{"compound": "zincblende GaAs", "system": "complex of a Mg substitutional on Ga and a Li interstitial, charge 0, C2v symmetry, local vibrational mode: the 2nd highest of 6", "method": "r2SCAN", "harmonic frequency shift on replacing the defect's ⁷Li with ⁶Li [cm⁻¹]": 26.5, "²⁴Mg → ²⁶Mg isotope shift of the harmonic frequency (defect Mg atom substituted) [cm⁻¹]": -0.5}
{"compound": "hexagonal GaN", "system": "S substitutional on N, charge +1, C3v symmetry, local vibrational mode: the 2nd highest of 2, 2-fold degenerate, in a phonon gap", "method": "r2SCAN", "remark": "its lab check passed, but had no case like this", "Δω_harm (³²S → ³⁴S, defect S atom) [cm⁻¹]": -9.2}
{"compound": "α-Al2O3", "space_group": "R-3c", "system": "Be on Al's site, charge 0, C1 but nearly C3 symmetry, local vibrational mode: the only one", "method": "r2SCAN", "remark": "its lab check passed, but had no case like this; a nearby empty level may soften the modes too much; may lie within the host's longitudinal optical band", "harmonic isotopic shift on replacing ¹⁶O with ¹⁸O at a site 1.59 Å from the defect's Be [cm⁻¹]": -6.0}